r2SCAN+rVV10 run on a-SiO₂ surface at a coverage of 4.1 F nm⁻², etch step (*O)3SiF + HF(g) + HF(g) → (*O)2SiF2 + *OH + HF(g) (HF breaking the Si-O back bond, with a second HF as the proton's relay), Si center, neighbors before reaction F (1.56 Å), O (1.61 Å), O (1.62 Å) and O (1.64 Å), scission of the 1.64 Å bond, 1.45 nm² cell (remark: one edge is a state of the slab's back; one patch of a glass that a learned potential made; one site of one small amorphous model; the surface is metastable, as it has a lower form) finished: lowest unoccupied level of the slab (after the step, with any gaseous product gone, relative to vacuum) = -2.40 eV